Calculated properties

Ba2IrGe2 (C2/m)
functional: r²SCAN
cell volume per atom: 28.9 Å3/atom

La3BiSe6 (Cmc2_1)
functional: r2SCAN+rVV10
electron effective mass along b: 0.83 mₑ
a-axis electron effective mass: 0.94 mₑ
electron mass parallel to the c-axis: 1.4 mₑ

Fe2SbAs3 (Pm)
functional: r²SCAN
avg. Bader vol. (Fe): 11.5 Å³
avg. Bader vol. (Sb): 21.9 Å³
avg. Bader vol. (As): 19.3 Å³

BiAsS3 (Pnma)
functional: HSE
calculated E_g: 1.18 eV

SrNi5B2 (Immm)
functional: r²SCAN
ε″ (interband, 3 eV): 12
ε″ (interband, 5 eV): 4.8

Na3Mg2P5O16 (P2/c)
functional: r²SCAN
average partial charge on sodium by Bader partitioning: 0.90 e
average partial charge on magnesium by Bader partitioning: 1.79 e
average partial charge on phosphorus by Bader partitioning: 3.88 e
average partial charge on oxygen by Bader partitioning: -1.60 e

ScPd4Pt (Cmmm)
functional: r²SCAN
bulk modulus K: 178 GPa

CrNiAs (Pnma)
functional: r²SCAN
Fermi-level DOS projected onto Cr 3d orbitals (per eV per Cr atom): 0.25
Fermi-level DOS projected onto Ni 3d orbitals (per eV per Ni atom): 0.18
Fermi-level DOS projected onto As 4s orbitals (per eV per As atom): 0.017
Fermi-level DOS projected onto As 4p orbitals (per eV per As atom): 0.11